Computed values

SnLa2O5 [Pnma], (210) face, on: anion / DFT (r2SCAN) / energy of adsorption Ead of H bound to an anion: -0.05 eV
orthorhombic yttrium manganite [Pnma], (001) face, on: anion / r2SCAN+U / energy of adsorption Ead of H bound to an anion: -0.82 eV
TiV2O4 [P-1], (11-2) surface, on: anion / r2SCAN+U / energy of adsorption Ead of H bound to an anion: 0.27 eV
Ga4Sb2O9 [Pbam], (010) face / DFT (r2SCAN) / energy of adsorption Ead of H bound to an anion: 0.99 eV
hematite (ferric oxide), (11-20) face, on: anion / r2SCAN+U / energy of adsorption Ead of H bound to an anion: -1.05 eV
CoBa2O4 [P21/c], (001) face / DFT (r2SCAN) / energy of adsorption Ead of H bound to an anion: -1.13 eV
MgGeTeO6 [P-31c], (0001) face / DFT (r2SCAN) / energy of adsorption Ead of H bound to an anion: 0.40 eV
Fe19Si12O48 [P-1], (1-10) face, on: anion, u: Fe 1.5 / r2SCAN+U with 1.5 eV on Fe / energy of adsorption Ead of H bound to an anion: -1.08 eV